Ni2Cu3Be4Ga (P4/mmm) / r²SCAN / D_calc 6.91 g cm⁻³ / decomposition energy ΔEd (compound minus competing phases) 41 meV per atom / cohesive energy 4.13 eV/atom / N(EF) 0.38 per eV per atom
Hf4TiAl3C7 (P3m1) / r²SCAN / D_calc 8.71 g cm⁻³ / decomposition energy ΔEd (compound minus competing phases) 43 meV per atom / cohesive energy 7.04 eV/atom / N(EF) 0.07 per eV per atom
Hg(NH2)Br (Pmma) / rev-vdW-DF2 / D_calc 5.91 g cm⁻³ / decomposition energy ΔEd (compound minus competing phases) 130 meV per atom
DyInO3 (R-3) / r²SCAN / D_calc 7.93 g cm⁻³ / decomposition energy ΔEd (compound minus competing phases) 53 meV per atom
TiMoN2 (P63/mmc) / r²SCAN / D_calc 7.33 g cm⁻³ / decomposition energy ΔEd (compound minus competing phases) 202 meV per atom / cohesive energy 6.01 eV/atom / N(EF) 0.69 per eV per atom
WPt2 (Immm) / r²SCAN / D_calc 20.95 g cm⁻³ / decomposition energy ΔEd (compound minus competing phases) -75 meV per atom / cohesive energy 6.79 eV/atom / N(EF) 0.55 per eV per atom
La2Bi (I4/mmm) / r2SCAN+rVV10 / D_calc 7.94 g cm⁻³ / decomposition energy ΔEd (compound minus competing phases) -32 meV per atom / cohesive energy 4.58 eV/atom / N(EF) 0.80 per eV per atom
ordered In0.5Al0.5TeI0.5Br0.5 (P3m1) / r2SCAN+rVV10 / D_calc 4.66 g cm⁻³ / decomposition energy ΔEd (compound minus competing phases) 28 meV per atom / cohesive energy 3.06 eV/atom
Nd3In2Al3O12 (Ia-3d) / r²SCAN / D_calc 6.09 g cm⁻³ / decomposition energy ΔEd (compound minus competing phases) 23 meV per atom
Zn3As2S6 (I-43m) / r²SCAN / D_calc 3.43 g cm⁻³ / decomposition energy ΔEd (compound minus competing phases) 28 meV per atom / cohesive energy 3.12 eV/atom
NbV2Si (Ama2) / r²SCAN / D_calc 6.55 g cm⁻³ / cohesive energy 5.53 eV/atom / N(EF) 0.937 per eV per atom
HgTe2 (P-4m2) / r2SCAN+rVV10 / D_calc 7.99 g cm⁻³ / decomposition energy ΔEd (compound minus competing phases) 263 meV per atom / cohesive energy 1.76 eV/atom / N(EF) 0.57 per eV per atom